r2SCAN+rVV10 predicts that Sc3Te3Se (I4132) has a density of 5.38 g cm⁻³, an energy relative to the most stable decomposition products of 37 meV/atom, a cohesive energy (E_coh) of 4.81 eV per atom and a DOS at the Fermi level of 0.47 per eV per atom.
r2SCAN+rVV10 predicts that hexagonal Sc2O2S (P63/mmc, hexagonal) has a density of 3.81 g cm⁻³, an energy relative to the most stable decomposition products of -46 meV/atom and a cohesive energy (E_coh) of 6.83 eV per atom.
the Bethe-Salpeter equation for an X-ray absorption spectrum (on r2SCAN's bands) gives orthorhombic Dy3BiO4Cl4 (Amm2, orthorhombic) (remark: at one of O's 3 sites) an O K-edge XANES first-peak cross section (BSE) of 1.24 Mb.
HSE06 predicts that trigonal LaCu3S3 (P-31m, trigonal) has a net spin moment of 0.00 μB per atom.
r2SCAN+rVV10 predicts that Ca4Bi2O (I4/mmm) has a modulus of rigidity of 35 GPa and an elastic modulus of 85 GPa.
r2SCAN+rVV10 predicts that orthorhombic CoTi6N4 (Cmcm, orthorhombic) has a photon-energy span of the hyperbolic band of 0.00 eV, a chroma in the L*a*b* color space of 3, a color coordinate L* of 76, an a* value of 1, a b* value of 2 and a smallest principal plasma frequency ħω_p of 2.51 eV.
r2SCAN predicts that orthorhombic TiSn2 (Fddd, orthorhombic) has a density of 7.04 g cm⁻³, an energy relative to the most stable decomposition products of 42 meV/atom, a cohesive energy (E_coh) of 3.95 eV per atom and a DOS at the Fermi level of 0.67 per eV per atom.
r2SCAN predicts that tetragonal Hg2CdZnS4 (I-42m, tetragonal) has an E_form of -0.55 eV per atom.
r2SCAN gives SnAsN3 (P21) a modulus of rigidity of 47 GPa and an elastic modulus of 114 GPa.
DD-r2SCANH with spin-orbit coupling predicts that monoclinic Na2ZnSiO4 (Pc, monoclinic) has a minimum direct energy gap less the fundamental gap with the dielectric-dependent hybrid DD-r²SCANH of 0.22 eV.
phonons alone in r2SCAN, at 300 K predicts that TiVC2 (R-3m) has an electron λ_mfp (300 K, r2SCAN, any SOC correction applied) of 4.1 nm and an electron-phonon resistivity ρe-ph at room temperature of 27.19 μΩ-cm.
r2SCAN predicts that SrPtSn3 (I4mm) has an E_form of -0.65 eV per atom.
HSE06 predicts that trigonal CaGe4O9 (P321, trigonal) has an E_form of -1.92 eV per atom.
G0W0 with spin-orbit coupling predicts that tetragonal AgZn2AlTe4 (I-42m, tetragonal) has a theoretical energy gap of 2.12 eV.
isotropic Eliashberg theory in r2SCAN gives orthorhombic LiSc3S4 (Cmmm, orthorhombic) a r2SCAN superconducting transition temperature from isotropic Eliashberg theory including any spin-orbit correction of 0.5 K.
r2SCAN+rVV10 predicts that trigonal RbAl(SeO4)2 (P-3m1, trigonal) has a theoretical energy gap of 3.91 eV.